Simulation summary

crystal & system & method & remark & thermodynamic threshold (T = 0 K) [eV] \\
\hline
gas-phase dissociative ionization e⁻ + GeCl3(OEt) → GeCl3⁺ + OEt + 2 e⁻ & - & CCSD(T)//ωB97X-D3(BJ) & not checked against measurements; a structure keeps a stray imaginary mode & 12.29 \\
gas-phase dissociative ionization e⁻ + Mg(EtCp)F → Mg(EtCp)⁺ + F + 2 e⁻ & - & ωB97M-V//ωB97X-D3(BJ) & not checked against measurements & 12.43 \\
gas-phase ion-pair formation e⁻ + P(OH)(OiPr)2 → P(OH)(OiPr)⁺ + OiPr⁻ + e⁻ & - & r²SCAN-D4//ωB97X-D3(BJ) & not checked against measurements & 8.65 \\
gas-phase dissociative ionization e⁻ + InCl2(iPr-amd) → InCl2 + iPr-amd⁺ (rearranged) + 2 e⁻ & iPr-amd: N,N'-diisopropylacetamidinato & r²SCAN-D4//ωB97X-D3(BJ) & not checked against measurements & 9.11 \\
the gas-phase dissociative electron attachment e⁻ + YCl2(NiPr2) → YCl2 + NiPr2⁻ & - & PBE0-D3(BJ)//ωB97X-D3(BJ) & not checked against measurements & 3.17 \\
gas-phase dissociative ionization e⁻ + InMe(SMe) → InMe + SMe⁺ (rearranged) + 2 e⁻ & - & PBE0-D3(BJ)//ωB97X-D3(BJ) & not checked against measurements & 9.62 \\
the gas-phase dissociative ionization e⁻ + CoCp(CO)(NMe3) → Co(CO)(NMe3)⁺ + Cp + 2 e⁻ & - & PBE0-D3(BJ)//ωB97X-D3(BJ) & not checked against measurements; the double hybrid and the other functionals disagree; a ground state's spin is unsure & 8.44 \\
ionizing electron–AlH$_{2}$(NiPr$_{2}$) collision in the gas phase that yields the AlH$_{2}$ cation, a neutral NiPr$_{2}$ fragment and 2 free electrons & - & CCSD(T)//ωB97X-D3(BJ) & not checked against measurements & 11.14 \\
dissociative electron attachment to gas-phase SeCl(NiPr$_{2}$) forming NiPr$_{2}$⁻ and SeCl & - & r²SCAN-D4//ωB97X-D3(BJ) & not checked against measurements & 1.52 \\
the gas-phase dissociative electron attachment e⁻ + NbCl5(thf) → NbCl5⁻ + THF & thf: tetrahydrofuran & B2GP-PLYP-D3(BJ)//ωB97X-D3(BJ) & not checked against measurements & -1.99 \\
the gas-phase ion-pair formation e⁻ + Cr(CO)5(PF3) → Cr(CO)5⁺ + PF3⁻ + e⁻ & - & PBE0-D3(BJ)//ωB97X-D3(BJ) & not checked against measurements; the double hybrid and the other functionals disagree; a ground state's spin is unsure & 9.98 \\
gas-phase dissociative ionization e⁻ + Cu(acac)(thf) → Cu(acac) + THF⁺ + 2 e⁻ & acac: acetylacetonato, thf: tetrahydrofuran & B2GP-PLYP-D3(BJ)//ωB97X-D3(BJ) & not checked against measurements & 10.27 \\
gas-phase dissociative ionization e⁻ + Co(CO)2(NO)(NMe3) → Co(CO)(NO)(NMe3) + CO⁺ + 2 e⁻ & - & ωB97M-V//ωB97X-D3(BJ) & not checked against measurements; spin-contaminated & 15.27 \\
gas-phase dissociative electron attachment e⁻ + RhCp(vtms) → Rh(vtms)⁻ + Cp & vtms: vinyltrimethylsilane & PBE0-D3(BJ)//ωB97X-D3(BJ) & not checked against measurements & 2.81 \\
Cr(CO)$_{4}$⁻ + H$_{2}$O⁺ ion-pair channel of gas-phase Cr(CO)$_{4}$(OH$_{2}$) under electron impact & - & PBE0-D3(BJ)//ωB97X-D3(BJ) & not checked against measurements & 11.61 \\
gas-phase dissociative electron attachment e⁻ + SnMe3(NiPr2) → SnMe3⁻ + NiPr2 & - & B2GP-PLYP-D3(BJ)//ωB97X-D3(BJ) & not checked against measurements & 1.16 \\